formula, symmetry, case, method, remark, result
Mn₃Ge, Pm-3n, -, PET-OMat-S (machine-learned potential), -, Hill shear modulus 86.08 GPa; E_VRH 218.4 GPa; C11 269.0 GPa; C12 101.5 GPa; C44 87.68 GPa; polycrystalline Poisson's ratio ν (Hill average) 0.269
KPrS₂, R-3m, "bismuth atom occupying a praseodymium lattice site, substitution level 1/7", HSE06, -, net μ_spin per cell 12 μ_B; maximum local spin moment 1.905 μ_B
Ba₃Zr₂PbO₉, P-3m1, "tantalum atom occupying a zirconium lattice site, substitution level 1/6", r²SCAN+rVV10, "doubtful: the moment doesn't fit the electron count, so bands are partly filled on this k-mesh", net μ_spin per cell 0.852 μ_B; maximum local spin moment 0.062 μ_B
HfTi₂Te₆, -, atomically thin sheet, PBEsol, -, computed energy gap between occupied and unoccupied states 0.000 eV
scandium monoselenide, P6₃/mmc, "sulfur atom occupying a selenium lattice site (site 1 of 2), substitution level 1/16", r2SCAN, -, energy of substitution -0.8 eV
CeNi₂Ge₂, I4/mmm, "(100)-oriented surface, film thickness 4.1 Å", PBEsol, -, vacuum work function 4.1 eV
K2AgVCl6, P-3m1, "(10-10) surface, 11.9 Å film", PBEsol, -, net magnetic moment μ 0.2 Bohr magnetons per atom
MgLaPd₂Ge₂, -, "(10-10)-cut slab, approximately 8 Å thick, indexed in the unit cell of the ordered structure", PBEsol, -, cell parameter a 4.329 angstrom; unit-cell edge length b 7.007 angstrom; average nearest-neighbor distance 2.604 angstrom; thickness between the outermost atoms 6.098 angstrom
Y2GeO5, C2/c, "Cu substituting for Ge, 1 in 4", r2SCAN, -, energy of substitution 6.2 eV
Ta₂Ru₃, I4/mmm, "(110)-oriented surface, film thickness 4.5 Å", r2SCAN, doubtful, density of states within about 0.2 eV of the Fermi energy 0.794 states/eV per atom
D03 Fe₃Ge, -, "(110)-oriented surface, film thickness 4.0 Å", MGGAC, -, vacuum work function 4.6 eV
Zr₅NbB₅, C2/m, -, r²SCAN+SOC, -, density of states within about 0.4 eV of the Fermi energy 0.469 states/eV per atom
HfZrSn₂Se₈, -, atomically thin sheet, LDA, doubtful: it includes the strain energy of another functional's geometry, E_form -0.7 eV atom⁻¹
Zr₃CoNi₂Al₃, -, "(10-10)-cut slab, approximately 12 Å thick, indexed in the unit cell of the ordered structure", PBEsol, -, computed bandgap 0.0 eV
RuBiO₄, P2₁/c, "(001)-oriented surface, film thickness 11.0 Å", HSE06, -, computed bandgap 0.0 eV
RuRh₃, -, "(100)-cut slab, thickness ~8 Å, Fe replacing the outermost Ru atoms", r2SCAN, -, density of states within about 0.2 eV of the Fermi energy 1.233 states/eV per atom; spin polarization near E_F 0.68 %; maximum local spin moment 3.481 μ_B
BeZnSe₂, Pna2₁, "chlorine atom occupying a selenium lattice site (site 1 of 2), substitution level 1/16", GW (G0W0@r²SCAN), -, computed width of the largest electronic gap close to E_F 1.578 eV; computed energy gap between occupied and unoccupied states 0.936 eV
In8Sn3, C2/m, "(110) surface, 4.3 Å film", PET-OMat-S (machine-learned potential), -, surface energy per unit area 0.4 J m⁻²
Pt₂Au₂Cu₃, P-1, "(100)-oriented surface, film thickness 8.1 Å", vdW-DF3-opt1, -, density of states within about 0.2 eV of the Fermi energy 0.554 states/eV per atom
Nb2WCrC2, P4mm, "neutral Cr vacancy, 24-atom cell", PBEsol, -, density of states within about 0.4 eV of the Fermi energy 0.450 states/eV per atom
Rb₂PdCl₃I, Amm2, -, WC, doubtful: it includes the strain energy of another functional's geometry, E_form -1.3 eV atom⁻¹
Ti₆CON, P4₂nm, -, r2SCAN, -, ρ 4.862 g/cm³; average nearest-neighbor distance 2.071 angstrom; cell parameter a 4.961 angstrom; lattice parameter c 9.138 angstrom; mean bond length at the C site for 6-fold coordination 2.093 angstrom; mean bond length at the O site for 6-fold coordination 2.092 angstrom
ZnMoN2, P63/mmc, -, SG4, doubtful: the gap is so narrow that the bands may be inverted, hole eff. mass (directional harmonic avg.) 0.791 m_e
CaCuBi₂, P4/nmm, "antimony atom occupying a bismuth lattice site (8-fold site), substitution level 1/16", r2SCAN, -, energy of substitution -0.1 eV
HgPbO3, R-3, "(11-20) surface, 5.8 Å film", HSE06, -, computed direct band gap 1.986 eV
SrCu, Pnma, -, HSEsol, -, density of states within about 0.4 eV of the Fermi energy 0.479 states/eV per atom
Sc₂AlSi₂, C2/m, "germanium atom occupying a silicon lattice site, substitution level 1/12", PET-MAD-S 1.6 (machine-learned potential), -, energy of substitution 0.0 eV
SrZn2InGa, I4mm, "(100) surface, 6.6 Å film", BEEF-vdW, doubtful: it includes the strain energy of another functional's geometry, surface energy per unit area 0.7 J m⁻²
Ti2PtNiGe2, Pm, "neutral Ge vacancy (site 4 of 8), 48-atom cell, from the pure elements", PBEsol, -, E_form 4.1 eV
In₅NAs₃Sb, R3m, "(11-20)-oriented surface, film thickness 4.2 Å", PBEsol, -, computed bandgap 1.5 eV
Ba₂PdZn₃Ga₄, P-4m2, "neutral palladium-on-zinc antisite defect (4-fold site), 30-atom host supercell, chemical potentials taken from the elemental phases", r²SCAN+SOC, doubtful: it includes the strain energy of another functional's geometry, E_form -0.9 eV
CaAl₃Ge, P1, "strontium atom occupying a calcium lattice site, substitution level 1/5", PBEsol, -, cell parameter a 4.279 angstrom; unit-cell edge length b 4.305 angstrom; lattice parameter c 6.319 angstrom; average of the 16 shortest interatomic distances from the doping site 3.405 angstrom; change in average atomic volume 1.265 %